Q: What does DD-r2SCAN give for a Ta interstitial in monoclinic HfO₂ (ground-state configuration in each charge state) (remark: not checked against measurements)?
A: The relaxation volume (charge 0) is 14.3 Å³.

Q: What does PBE0-D3(BJ)/SMD//B3LYP-D4 give for the aqueous cleavage of the Si-Si bond of Si(OH)3-Si(GeH3)3 (a cluster model of SiGe) by HF2⁻ (3 further explicit waters, etchant at 1 mol/L, associative path) (remark: this method missed its lab check)?
A: The Gibbs energy of the reactant complex relative to the separated reactants (25 °C) is 3.5 kJ/mol, the Gibbs energy of the first transition state relative to the separated reactants (Si-F forms, 25 °C) is 54.2 kJ/mol, the Gibbs energy of the first intermediate relative to the separated reactants (adduct, 25 °C) is 27.1 kJ/mol, the Gibbs energy of the second intermediate relative to the separated reactants (with the bond broken and a new group on the center, 25 °C) is 3.4 kJ/mol, the Gibbs energy of the third transition state relative to the separated reactants (2 H transfers, 25 °C) is 24.7 kJ/mol and the Gibbs energy of the product complex relative to the separated reactants (25 °C) is -74.1 kJ/mol.